Formula & Case & Method & Remark & Result \\
\hline
InGaZnO₄ with an amorphous structure & In atom (bonded to 6 O; 3.92 Å from the defect) at an O vacancy (charge 0; the missing O was bonded to 1 In and 3 Zn; nearest metals Zn at 1.6 Å, In at 1.7 Å, Zn at 1.8 Å, Zn at 2.8 Å and Zn at 3.3 Å) & HSE06 on r2SCAN geometries & such values missed their lab check, which had only other elements; a learned potential made the glass; includes a lasting rearrangement of the glass; the sign means little, as η is near 1 & quadrupole coupling C_Q of ¹¹⁵In -119 MHz \\
Mn substituting for Ir at the Σ3 (111)[1-10] symmetric tilt grain boundary in CsCl-type IrAl & most stable site, one solute atom per 0.62 nm² & DFT (r2SCAN) & - & shortest Mn-Ir distance from the solute 2.49 Å; shortest Mn-Al distance from the solute 2.55 Å; Bader charge of the Mn solute 0.25 e; Hirshfeld magnetic moment of the Mn solute 3.75 μB; Voronoi volume of the Mn solute 15.1 Å³ \\
single gas-phase pair of neutral Co and Bi atoms & lowest electronic state found, positive if the Bi end is positive & scalar-relativistic r2SCAN & - & dipole moment (1.4 Å apart) 0.52 D; dipole moment (1.5 Å apart) -0.12 D; dipole moment (1.6 Å apart) -0.39 D; dipole moment (1.8 Å apart) -1.00 D; dipole moment (2 Å apart) -1.32 D; dipole moment (2.2 Å apart) -2.23 D \\
the gas-phase ion-pair formation e⁻ + ZnEt(NHtBu) → ZnEt⁻ + NHtBu⁺ (rearranged) + e⁻ & - & r2SCAN-D4//ωB97X-D3(BJ) & not checked against measurements & thermochemical threshold energy at 0 K 7.47 eV \\
Cl–H bond scission of HCl* to Cl* + H* over the Co/Si termination of CoSi₂(110) & - & harmonic transition-state theory on optB88-vdW//rev-vdW-DF2 & the same calculation in rev-vdW-DF2 missed its lab check on barriers & log10 of the forward rate constant in s⁻¹ (200 °C) 11.6; log10 of the forward rate constant in s⁻¹ (300 °C) 11.6; log10 of the forward rate constant in s⁻¹ (400 °C) 11.7; log10 of the backward rate constant in s⁻¹ (300 °C, per site at unit coverages) 3.8; log10 of the reaction probability per collision from the gas (300 °C) -0.3 \\
dehydrated a-SiO₂ (1.4 free OH nm⁻², strained and exposed Si) & SiCl4 adsorbed, 1.45 nm² cell & transition-state theory on HSE06-D3(BJ)//r2SCAN+rVV10 & not checked against measurements; one patch of a glass that a learned potential made; the slab has a lower form & Arrhenius activation energy of molecular desorption (250 °C) 0.60 eV; log10 of the rate constant of molecular desorption in s⁻¹ (150 °C) 8.7; log10 of the rate constant of molecular desorption in s⁻¹ (250 °C) 10.1; log10 of the rate constant of molecular desorption in s⁻¹ (350 °C) 11.0; log10 of the rate constant of molecular desorption in s⁻¹ (450 °C) 11.7 \\
gas-phase addition MoO2(acac)2 + H2 → Mo(acac)2(OH)2 & acac: acetylacetonate & transition-state theory with Eckart tunneling on ωB97M-V//ωB97X-D3(BJ) & not checked against measurements; needs a change of spin, so may be far slower; may be far slower at low pressure; a path in another spin may be far faster & log10 of the reaction probability per collision (100 °C, singlet path, high-pressure limit) -28.2; log10 of the reaction probability per collision (200 °C, singlet path, high-pressure limit) -23.8; log10 of the reaction probability per collision (300 °C, singlet path, high-pressure limit) -20.6; log10 of the reaction probability per collision (400 °C, singlet path, high-pressure limit) -18.2 \\
Sb substituted for Si at the (211) twin boundary of C11b-type WSi₂ & one solute atom per 0.85 nm² & DFT (r2SCAN) & not checked against measurements & Rice-Wang change in the work of separation per solute atom (negative if embrittling) (solute at its most stable site on either fracture surface) -2.21 eV; change in the work of separation per area (solute at its most stable site on either fracture surface) -0.41 J/m²; free-surface segregation energy from a substitutional site in bulk WSi2 (negative if bound) (solute at its most stable site on either fracture surface) -3.44 eV \\
an isolated pair of neutral Se and Tl atoms & lowest electronic state found, classical scattering by the repulsive part of the potential, by centre-of-mass energy & scalar-relativistic MP2 & not checked against measurements & momentum-transfer cross section (at 100 eV) 5.05 Å²; momentum-transfer cross section (at 300 eV) 3.30 Å²; momentum-transfer cross section (at 1000 eV) 1.89 Å²; momentum-transfer cross section (at 3000 eV) 1.04 Å² \\
In-Ga-Zn oxide (amorphous, 2:1:1 metal atomic ratio) & In atom (bonded to 6 O at 2.06 to 2.56 Å), defect-free, quenched sample 4 & DFT (r2SCAN) & such values missed their lab check, which had only other elements; a learned potential made the glass & quadrupole coupling C_Q of ¹¹⁵In 279 MHz; field-gradient asymmetry η 0.44 \\
single Cu adatom on Ru(0001), with a quarter layer of O in hcp hollows (2×2) & unreacted with the surface & DFT (PBEsol) & the same calculation in r2SCAN+rVV10 missed its lab check & binding energy against the free atom (positive if bound) 3.16 eV \\
Ge diffusion along the Σ5 (310)[001] symmetric tilt grain boundary in fcc Au & - & RPBE & the same calculation in r2SCAN missed its lab check; may depend on the cell's width & energy of the Ge interstitial or interstitialcy above the most stable state of Ge there 0.17 eV \\